B1 Hf3 Se3 [P2_1/m], (010) facet, 3.6 Å thick film | SevenNet-l3i5 (machine-learned potential) | surface formation energy 1.04 J/m^2
Co2AgCu2Al5 intermetallic [Cm], (010) facet, 8.0 Å thick film | optB88-vdW (remark: doubtful: it includes the strain energy of another functional's geometry) | surface formation energy 1.63 J/m^2